Simulation summary

the gas-phase ligand exchange WCl5 + SiH(CH3)3 → WHCl4 + SiCl(CH3)3 was studied in ωB97M-V//ωB97X-D3(BJ), where its κ_Eckart (highest TS, 100 °C) equals 1, its κ_Eckart (highest TS, 200 °C) equals 1, its κ_Eckart (highest TS, 300 °C) equals 1 and its κ_Eckart (highest TS, 400 °C) equals 1.

the reaction AlCl₃(g) + SiH₄(g) → Al(SiH₃)Cl₂(g) + HCl(g) was studied in ωB97M-V//ωB97X-D3(BJ), where its κ_Eckart (highest TS, 100 °C) equals 1.5, its κ_Eckart (highest TS, 200 °C) equals 1.3, its κ_Eckart (highest TS, 300 °C) equals 1.2 and its κ_Eckart (highest TS, 400 °C) equals 1.1.

Within ωB97M-V//ωB97X-D3(BJ), the gas-phase reaction Ru(chd)(CO)2 + Si(NH2)4 → RuH(NHSi(NH2)3)(chd)(CO)2 (second reactant: a molecular model of an amino group; surface modeled: silicon nitride; chd: 1,3-cyclohexadiene) is found to have a κ_Eckart (highest TS, 100 °C) of 2.1, a κ_Eckart (highest TS, 200 °C) of 1.6, a κ_Eckart (highest TS, 300 °C) of 1.4 and a κ_Eckart (highest TS, 400 °C) of 1.2.

Within ωB97M-V//ωB97X-D3(BJ), the gas-phase silylation Ni(acac)2 + Si2H6 → Ni(SiH3)(acac) + SiH3OC(CH3)(CHC(CH3)(O)) (acac: acetylacetonate) is found to have a κ_Eckart (highest TS, 100 °C) of 1, a κ_Eckart (highest TS, 200 °C) of 1, a κ_Eckart (highest TS, 300 °C) of 1 and a κ_Eckart (highest TS, 400 °C) of 1.

Within ωB97M-V//ωB97X-D3(BJ), the gas-phase reaction Ru(C2H5)Cp(CO) + SiF(OH)(OSiH3)2 → RuH(OSiF(OSiH3)2)(C2H5)Cp(CO) (second reactant: a molecular model of a silanol beside a fluoride; surface modeled: silica) is found to have a κ_Eckart (highest TS, 100 °C) of 2.5, a κ_Eckart (highest TS, 200 °C) of 1.7, a κ_Eckart (highest TS, 300 °C) of 1.5 and a κ_Eckart (highest TS, 400 °C) of 1.3.

Within ωB97M-V//ωB97X-D3(BJ), the gas-phase reaction Al(CH3CH(CH3)O)(CH3)2 + cyclo[OSiH2OSiH2OSiH2OSiH2] → Al(OSiH2OSiH2OSiH2OSiH2OCH(CH3)2)(CH3)2 (second reactant: a molecular model of a siloxane ring of four Si; surface modeled: silica) is found to have a κ_Eckart (highest TS, 100 °C) of 1, a κ_Eckart (highest TS, 200 °C) of 1, a κ_Eckart (highest TS, 300 °C) of 1 and a κ_Eckart (highest TS, 400 °C) of 1.

the formation of Ni(C₂H₅)I(CO)₃ from Ni(CO)₃ and CH₃CH₂I by gas-phase oxidative addition was studied in ωB97M-V//ωB97X-D3(BJ), where its κ_Eckart (highest TS, 100 °C) equals 1.1, its κ_Eckart (highest TS, 200 °C) equals 1.1, its κ_Eckart (highest TS, 300 °C) equals 1 and its κ_Eckart (highest TS, 400 °C) equals 1.

the gas-phase reaction Al(CH3CH(CH3)O)(CH3)2 + Si(OH)(OSiH3)3 → Al(CH3CH(CH3)O)(CH3)(OH) + Si(CH3)(OSiH3)3 (second reactant: a molecular model of a lone silanol; surface modeled: silica) was studied in ωB97M-V//ωB97X-D3(BJ), where its κ_Eckart (highest TS, 100 °C) equals 1, its κ_Eckart (highest TS, 200 °C) equals 1, its κ_Eckart (highest TS, 300 °C) equals 1 and its κ_Eckart (highest TS, 400 °C) equals 1.

the gas-phase abstraction Rh(Me-amd)(CO)2 + H → Rh(CH3NC(CH2)NCH3)(CO)2 + H2 (Me-amd: N,N'-dimethylacetamidinate) was studied in ωB97M-V//ωB97X-D3(BJ), where its κ_Eckart (highest TS, 100 °C) equals 4.9, its κ_Eckart (highest TS, 200 °C) equals 2.6, its κ_Eckart (highest TS, 300 °C) equals 1.9 and its κ_Eckart (highest TS, 400 °C) equals 1.6.

Within ωB97M-V//ωB97X-D3(BJ), the gas-phase reaction RuO4 + cyclo[NHSiH2NHSiH2] → RuO3(cyclo[NSiH2NHSiH2])(OH) (second reactant: a molecular model of a silazane ring of two Si; surface modeled: silicon nitride) (remark: spin-contaminated) is found to have a κ_Eckart (highest TS, 100 °C) of 4.4, a κ_Eckart (highest TS, 200 °C) of 2.4, a κ_Eckart (highest TS, 300 °C) of 1.8 and a κ_Eckart (highest TS, 400 °C) of 1.5.

the homogeneous gas reaction in which SnCl₄ and Al(C₂H₅)₃ swap ligands to yield Sn(C₂H₅)Cl₃ and Al(C₂H₅)₂Cl was studied in ωB97M-V//ωB97X-D3(BJ), where its κ_Eckart (highest TS, 100 °C) equals 1, its κ_Eckart (highest TS, 200 °C) equals 1, its κ_Eckart (highest TS, 300 °C) equals 1 and its κ_Eckart (highest TS, 400 °C) equals 1.

the gas-phase reaction CH3CH2OH + cyclo[OSiH2OSiH2OSiH2] → CH3CH2OSiH2OSiH2OSiH2OH (second reactant: a molecular model of a siloxane ring of three Si; surface modeled: silica) was studied in ωB97M-V//ωB97X-D3(BJ), where its κ_Eckart (highest TS, 100 °C) equals 1.6, its κ_Eckart (highest TS, 200 °C) equals 1.3, its κ_Eckart (highest TS, 300 °C) equals 1.2 and its κ_Eckart (highest TS, 400 °C) equals 1.1.